DFT results

We ran GLLB-SC on Si₂CN₄ (Aea2) (-1.5% biaxial strain in the (010) plane) and found that its calculated minimum direct band gap is 7.234 eV.
We ran PBE0+SOC on cesium uranate (I4/mmm) (+0.75% biaxial strain in the (001) plane) and found that its calculated minimum direct band gap is 4.237 eV.
When C₄H₁₀N₁₂O₈ (C2/c) is calculated with HSE06+D3(BJ), the calculated minimum direct band gap is 4.578 eV and the hole effective mass (harmonic mean over directions) is 2.192 m_0.
We ran LDA on GaBr2 (C2/m) (at 6 GPa) and found that its calculated minimum direct band gap is 2.236 eV.